Computed values

1. a-B$_{0.9}$P$_{0.1}$O$_{1.6}$/silicon insulator-semiconductor interface: r2SCAN with hybrid band edges (remark: a learned potential made the glass; this method failed its lab check) electron barrier 4.052 eV, hole barrier 5.343 eV